Computed values

At the r2SCAN+rVV10 level, ordered ScTe0.5Se0.5 (P-6m2) shows a density of states within about 0.4 eV of the Fermi energy of 0.696 states/eV per atom.